DFT results

TaVRu₂ (#123), -2.25% (001) biaxial strain / DFT-r2SCAN (remark: doubtful) / maximum distance from Ru to its first-shell neighbors: 2.993 Å
NbWSe₂Te₂ (#156), uniaxial strain ε = +1.2% along [11̄00] / rev-vdW-DF2 / mean lateral strain ε_lat: -0.256 %
Hf₄CN₃ (#221) / TPSS / computed bandgap: 0.00 eV
KLiTa₂O₆ (#160) / DFT-HSE06 / computed bandgap: 3.29 eV
TaSi3C4 (Pm), on the lattice of GeSi3C4 / DFT-PBEsol / mean nearest-neighbour distance: 1.806 Å / average of the 2 shortest interatomic distances from the Ta site: 2.099 Å
HfGeN₂ (#123) / optB88-vdW / bulk modulus B: 186 GPa
Mg2TiSiO6 (R3), -1% uniaxial strain along [1-100] / DFT-PBE / a-axis length: 4.930 Å / c: 13.73 Å / D_calc: 3.776 g/cm3 / mean nearest-neighbour distance: 1.867 Å / minimum first-shell coordination distance d_min of Mg: 2.033 Å / maximum distance from Mg to its first-shell neighbors: 2.201 Å
ZrTe2 (Cmce) / DFT-HSE06 / computed bandgap: 0.00 eV
Pb₅Sn₅S₆Te₄ (#8), +2.4% biaxial strain parallel to (100), zero out-of-plane strain / DFT-PBE / E_strain: 8.601 meV per atom / average in-plane stress (tensile positive): 1.739 GPa
Ti₃Nb₃Al₂C₄ (#156), uniaxial strain ε = -1% along [112̄0] / PET-MAD-S 1.6 (machine-learned potential) / volume: 12.9 A^3/atom
In₂GaBi₃ (#21), +1.6% (100) biaxial strain / DFT-PBEsol / volume: 28.6 A^3/atom
SnSi₅C₄Ge₂ (#156), uniaxial strain ε = -1% along [11̄00] / DFT-PBE / volume: 14.5 A^3/atom